Calculations on Cs2PoI6 (space group I4/m) with PBEsol0 yield a computed band gap Eg of 2.81 eV. Calculations on Sr3La2O6 (space group I4/mmm) with HSE06 yield a computed band gap Eg of 3.14 eV.